Computed values

According to hybrid DFT (HSE06), tetragonal BaMoO4 has a calculated VBM–CBM gap of 5.71 eV. When BaMoO4 (I41/a) is measured, the optical gap is 4.5 eV (scheelite, powder, ball-milled 5 h at 500 rpm, crystallite size 24 nm, UV-Vis absorption). According to vdW-DF-cx, TaTi (Pmmm, #47) (1/1 superlattice) has a DOS near EF (about ±0.4 eV) of 1.312 states/eV per atom.